First-principles data

Compound & Symmetry & Case & Method & Remark & net magnetization [μB per atom] \\
\hline
CdCr₂SnO₆ & R3 & - & WC & - & 0.6 \\
ZrCo₅NiGe₆ & Cmm2 & -1% isotropic strain within the (010) plane & r2SCAN & - & 0.1 \\
V₂CoNiSi₂ & P4̄m2 & +1% isotropic strain within the (001) plane & WC & doubtful & 0.1 \\
UNi2P2 & I4/mmm & +0.75% uniaxial strain along [110] & r2SCAN & - & 0.5 \\
FeCoPt & P6₃/mmc & pressure: 3 GPa & r2SCAN & - & 1.7 \\
CoAl5 & P-3m1 & on the lattice of PtAl5 & r2SCAN+SOC & - & 0.1 \\
Sc2NiAlO6 & R3 & - & HSE12s & - & 0.1 \\
Mg5Ni3O8 & R-3m & spins up-up-down & PBEsol+SOC & - & 0.1 \\